{"formula": "ScIr2Ga3", "sg": "Cmcm, #63", "xc": "DFT-r2SCAN", "electrons per atom (filled shells, Ga 4p)": 2.2, "band centre from the Fermi level (filled shells, Ga 4p) [eV]": -4.15}
{"formula": "Sc2Sn", "sg": "P63/mmc, #194", "xc": "DFT-r2SCAN", "electrons per atom (filled shells, Sc 3d)": 1.9, "band centre from the Fermi level (filled shells, Sc 3d) [eV]": -1.59, "electrons per atom (filled shells, Sn 5s)": 1.4, "band centre from the Fermi level (filled shells, Sn 5s) [eV]": -8.02, "electrons per atom (filled shells, Sn 5p)": 3.4, "band centre from the Fermi level (filled shells, Sn 5p) [eV]": -2.72}
{"formula": "MgIrSn3", "sg": "C2/m", "xc": "DFT-r2SCAN", "electrons per atom (filled shells, Ir 5d)": 8.3, "band centre from the Fermi level (filled shells, Ir 5d) [eV]": -2.82, "electrons per atom (filled shells, Sn 5s)": 1.5, "band centre from the Fermi level (filled shells, Sn 5s) [eV]": -7.19, "electrons per atom (filled shells, Sn 5p)": 2.7, "band centre from the Fermi level (filled shells, Sn 5p) [eV]": -3.22}
{"formula": "Tl2CuRhF6", "sg": "Fm-3m, #225", "xc": "DFT-r2SCAN", "electrons per atom (filled shells, Rh 4d)": 7.3, "band centre from the valence band top (filled shells, Rh 4d) [eV]": -2.39, "electrons per atom (filled shells, F 2p)": 5.6, "band centre from the valence band top (filled shells, F 2p) [eV]": -5.47}
{"formula": "L21 Au2ZrIn", "xc": "DFT-r2SCAN", "electrons per atom (filled shells, In 5p)": 2.6, "band centre from the Fermi level (filled shells, In 5p) [eV]": -3.86}
{"formula": "HfTe5 (hafnium pentatelluride)", "sg": "Cm, #8", "xc": "r2SCAN+rVV10", "electrons per atom (filled shells, Hf 5d)": 3.0, "electrons per atom (filled shells, Te 5s)": 1.9, "band centre from the valence band top (filled shells, Te 5s) [eV]": -11.28, "electrons per atom (filled shells, Te 5p)": 4.1, "band centre from the valence band top (filled shells, Te 5p) [eV]": -2.96}
{"formula": "AgCu3Ni4O12", "sg": "Im-3, #204", "xc": "r2SCAN+U", "electrons per atom (filled shells, Ag 4d)": 9.6, "band centre from the Fermi level (filled shells, Ag 4d) [eV]": -2.07, "electrons per atom (filled shells, Cu 3d)": 9.0, "band centre from the Fermi level (filled shells, Cu 3d) [eV]": -4.28, "electrons per atom (filled shells, Ni 3d)": 8.0, "band centre from the Fermi level (filled shells, Ni 3d) [eV]": -3.81}
{"formula": "ZrCuAg", "sg": "P-6m2", "xc": "DFT-r2SCAN", "electrons per atom (filled shells, Zr 4d)": 3.3, "band centre from the Fermi level (filled shells, Zr 4d) [eV]": -1.80, "electrons per atom (filled shells, Cu 3d)": 9.7, "band centre from the Fermi level (filled shells, Cu 3d) [eV]": -2.82, "electrons per atom (filled shells, Ag 4d)": 9.7, "band centre from the Fermi level (filled shells, Ag 4d) [eV]": -5.38}
{"formula": "IrGaAl4", "sg": "I41/amd, #141", "xc": "DFT-r2SCAN", "electrons per atom (filled shells, Al 3p)": 1.9, "band centre from the Fermi level (filled shells, Al 3p) [eV]": -3.84}
{"formula": "Li4Sr3Si2N6", "sg": "C2/m", "xc": "DFT-r2SCAN", "electrons per atom (filled shells, Si 3p)": 1.1, "band centre from the valence band top (filled shells, Si 3p) [eV]": -3.90, "electrons per atom (filled shells, N 2p)": 4.7, "band centre from the valence band top (filled shells, N 2p) [eV]": -2.22}
{"formula": "ScCu2AgGa2", "sg": "P-3m1", "xc": "DFT-r2SCAN", "electrons per atom (filled shells, Sc 3d)": 2.0, "band centre from the Fermi level (filled shells, Sc 3d) [eV]": -2.08, "electrons per atom (filled shells, Cu 3d)": 9.7, "band centre from the Fermi level (filled shells, Cu 3d) [eV]": -3.32, "electrons per atom (filled shells, Ag 4d)": 9.7, "band centre from the Fermi level (filled shells, Ag 4d) [eV]": -5.39}
{"formula": "LaPtAu", "sg": "Pmma, #51", "xc": "DFT-r2SCAN", "electrons per atom (filled shells, La 5d)": 2.1, "band centre from the Fermi level (filled shells, La 5d) [eV]": -3.12, "electrons per atom (filled shells, La 4f)": 0.2, "band centre from the Fermi level (filled shells, La 4f) [eV]": -2.66, "electrons per atom (filled shells, Pt 5d)": 9.0, "band centre from the Fermi level (filled shells, Pt 5d) [eV]": -3.09}